Calculated properties

Formula	Symmetry	Theory	Result
Cu2HgSiTe2Se2	Fmm2	HSE	theoretical band gap 0.7 eV
Na2Mg(SO3)2·2H2O	P-1	r2SCAN+rVV10	energy above hull 55 meV/atom; cohesive energy 4.15 eV/atom; density 2.35 g/cm³